First-principles data

compound	space group	method	remark	formation energy [eV per atom]
MnHfO₃	R3̄, #148	vdW-DF2	doubtful: it includes the strain energy of another functional's geometry	-3.09
RbK₂H₂F	I4/mmm, #139	PET-MAD-S 1.6 (machine-learned potential)	-	-1.16
Ti₃Pt₂Al	P4/mmm, #123	TM	-	-0.71
YInS₂	R3̄m, #166	SOGGA	-	-1.38